Simulation summary

At the PBEsol level, Y substituting for Sc (next to 3 As, 2 S and 1 Sb) in Sc6SbAs3S2 (P-1) (1 in 18) shows a near-Fermi-level density of states (DOS, window half-width ≈ 0.4 eV) of 0.324 states/eV per atom.
At the LDA level, yttrium germanide (Y$_{5}$Ge$_{3}$) (P6$_{3}$/mcm) shows a near-Fermi-level density of states (DOS, window half-width ≈ 0.4 eV) of 0.670 states/eV per atom.
At the r2SCAN+rVV10 level, Pd substituting for Co in cobalt silicide (CoSi$_{4}$) (I4/mmm) (substitution level 1/5) shows a near-Fermi-level density of states (DOS, window half-width ≈ 0.4 eV) of 0.250 states/eV per atom.
At the r²SCAN level, the Mg-Hf-Fe compound MgHfFe$_{4}$ (F$\bar{4}$3m) shows a near-Fermi-level density of states (DOS, window half-width ≈ 0.4 eV) of 0.786 states/eV per atom, a degree of spin polarisation around E$_{F}$ of -48.46 % and a maximum site-projected spin moment of 2.446 μB.
According to OFR2, tantalum disulfide (TaS$_{2}$) (Cm) has a near-Fermi-level density of states (DOS, window half-width ≈ 0.4 eV) of 0.519 states/eV per atom.
At the HSEsol level, a neutral Ga vacancy defect in ordered HfPdCuIn$_{0.5}$Ga$_{0.5}$ (P$\bar{4}$m2) (supercell of 32 atoms) shows a near-Fermi-level density of states (DOS, window half-width ≈ 0.4 eV) of 0.313 states/eV per atom.
At the PBEsol level, Sn substituting for Fe (next to 2 Fe and 6 Si) in diiron silicide (Fe$_{2}$Si) (P$\bar{3}$m1) (substitution level 1/24) shows a near-Fermi-level density of states (DOS, window half-width ≈ 0.4 eV) of 0.719 states/eV per atom, a degree of spin polarisation around E$_{F}$ of 6.88 %, a M$_{tot}$ per cell of 25.9 μB and a maximum site-projected spin moment of 2.577 μB.
According to PBEsol, a neutral Al-on-Zr antisite in Zr2NiAl8 (P4/mmm) (33-atom cell) has a near-Fermi-level density of states (DOS, window half-width ≈ 0.4 eV) of 0.367 states/eV per atom.
At the r²SCAN level, a neutral Ca vacancy defect in Ca-Pd-Bi compound Ca$_{2}$Pd$_{9}$Bi (P4/mmm) (supercell of 24 atoms) shows a near-Fermi-level density of states (DOS, window half-width ≈ 0.4 eV) of 0.722 states/eV per atom.
According to HSE06, the Rh-Co-Al compound RhCo$_{2}$Al$_{4}$ (R$\bar{3}$m) has a near-Fermi-level density of states (DOS, window half-width ≈ 0.4 eV) of 0.434 states/eV per atom.
According to r2SCAN+D3(BJ), In substituting for Ga (site 1 of 2) in Cu-Ga compound Cu$_{11}$Ga$_{3}$ (Pm) (substitution level 1/6) has a near-Fermi-level density of states (DOS, window half-width ≈ 0.4 eV) of 0.282 states/eV per atom.
At the r2SCAN+rVV10 level, V2NbMoTe8 (Pmm2) shows a near-Fermi-level density of states (DOS, window half-width ≈ 0.4 eV) of 0.410 states/eV per atom, a degree of spin polarisation around E$_{F}$ of 9.88 % and a maximum site-projected spin moment of 1.306 μB.
According to AM05, a neutral Zn vacancy defect in ordered Mg$_{2.5}$Zn$_{0.5}$Ag$_{2}$ (P4/mmm) (supercell of 40 atoms) has a near-Fermi-level density of states (DOS, window half-width ≈ 0.4 eV) of 0.290 states/eV per atom.
According to optB88-vdW, W substituting for Mo in TiMoAl4 (I-4m2) (1 in 4) has a near-Fermi-level density of states (DOS, window half-width ≈ 0.4 eV) of 0.628 states/eV per atom.
According to HSE06, the Mo-W-Mn-Al compound MoWMnAl (F$\bar{4}$3m) has a near-Fermi-level density of states (DOS, window half-width ≈ 0.4 eV) of 0.319 states/eV per atom, a degree of spin polarisation around E$_{F}$ of 40.65 % and a maximum site-projected spin moment of 4.002 μB.
According to PBEsol, the Ca-Co-In-Sn compound Ca$_{3}$CoIn$_{3}$Sn$_{2}$ (P$\bar{6}$2m) has a near-Fermi-level density of states (DOS, window half-width ≈ 0.4 eV) of 0.498 states/eV per atom.
At the PBEsol level, the Al-Co-Ni-Ag compound AlCoNiAg (Pmmm) shows a near-Fermi-level density of states (DOS, window half-width ≈ 0.4 eV) of 0.930 states/eV per atom, a degree of spin polarisation around E$_{F}$ of -53.42 % and a maximum site-projected spin moment of 0.902 μB.
According to HSE12, In substituting for Ge (site 1 of 3) in La2Cu3GaGe4 (P-4m2) (1 in 16) has a near-Fermi-level density of states (DOS, window half-width ≈ 0.4 eV) of 0.178 states/eV per atom.
At the EV93 level, the Y-Al compound Y$_{2}$Al$_{3}$ (Cmcm) shows a near-Fermi-level density of states (DOS, window half-width ≈ 0.4 eV) of 0.645 states/eV per atom.
According to r2SCAN-L, a neutral Ta vacancy (4-fold site) in T2-Ta5B2Si (I4/mcm) (32-atom cell) has a near-Fermi-level density of states (DOS, window half-width ≈ 0.4 eV) of 0.302 states/eV per atom.
According to HSE06, As substituting for Sn in Ni-Au-Sn compound Ni$_{2}$AuSn (I4/mmm) (substitution level 1/8) (remark: doubtful) has a near-Fermi-level density of states (DOS, window half-width ≈ 0.4 eV) of 0.350 states/eV per atom.
According to r²SCAN, Nb substituting for Ta (site 2 of 2) in Ta-Ir compound TaIr (Pmma) (Nb doping level: 4.17%) (remark: doubtful: the cells may differ in a second way, such as a distortion that only some of them made, so their differences needn't come from the stated change) has a near-Fermi-level density of states (DOS, window half-width ≈ 0.4 eV) of 0.609 states/eV per atom.
At the r²SCAN level, a neutral La vacancy defect in lanthanum nickel silicide (La$_{2}$Ni$_{9}$Si) (Cmmm) (supercell of 36 atoms) shows a near-Fermi-level density of states (DOS, window half-width ≈ 0.4 eV) of 1.049 states/eV per atom.
According to r²SCAN, Ag substituting for Ni (next to 6 Au, 2 In and 3 Ni) in Ni-Au-In compound Ni$_{2}$AuIn$_{2}$ (P3m1) (substitution level 1/12) has a near-Fermi-level density of states (DOS, window half-width ≈ 0.4 eV) of 0.507 states/eV per atom.